Calculated properties

| Crystal | Space group | Case | Theory | Remark | Result | experimental value |
|---|---|---|---|---|---|---|
| In5S5Cl | P21/m | biaxially strained by +0.75% in the (001) plane | GGA-PBE | - | maximum first-shell bond length around sulfur 2.723 Å; out-of-plane strain normal to (001) -0.888 % | - |
| BaHfCr2O7 | Imma | - | PET-OMat-S (machine-learned potential) | without LO-TO splitting | highest Γ-point phonon frequency 782 1/cm | - |
| In5GaAs2P4 | P1 | ε_[010] = -3%, uniaxial | GGA-PBEsol | - | hole eff. mass (directional harmonic avg.) 0.085 m₀; total energy per atom referenced to zero strain 6.363 meV/atom; applied uniaxial stress (σ > 0 for tension) -2.616 GPa | - |
| NaV2O5 | Pmmn | started as Pmn21 | GGA-PBEsol | - | ΔH_f -2.41 eV/atom | - |
| h-BN-type MgO | - | uniaxial ε_[0001] = +2.25%, ε_⊥ = 0 | GW (G0W0 from PBE) | - | calculated band-gap energy 5.26 eV | unstrained MgO (Fm-3m): band gap = 7.83 eV |
| CaZrRh2In10 | Pmmm | uniaxial ε_[001] = -3.6%, ε_⊥ = 0 | GGA-PBE | - | calculated band-gap energy 0.00 eV | - |
| rock-salt LaAs | - | biaxially strained by -1.2% in the (001) plane | PBE+D3(BJ) | doubtful | density of electronic states g(E) within roughly 0.2 eV on either side of the Fermi level 0.123 states/eV per atom | - |
| CuRuSeTe | R3m | - | GGA-PBE | doubtful: it includes the strain energy of another functional's geometry | ΔH_f 0.24 eV/atom | - |